formula & symmetry & method & PBEsol Reuss bulk modulus K$_R$ at 300 K [GPa] \\
\hline
tetragonal Y$_2$AgAu$_2$ & I4/mmm & PBEsol, Reuss's bound at 300 K & 84.3 \\
cubic MgPd$_6$SnB & F$\bar{4}$3m & PBEsol, Reuss's bound at 300 K & 158.6 \\
tetragonal perovskite SrNbO$_3$ & I4/mcm & PBEsol, Reuss's bound at 300 K & 169 \\
rhombohedral Ga$_3$Si$_5$P$_2$ & R3m & PBEsol, Reuss's bound at 300 K & 82.3 \\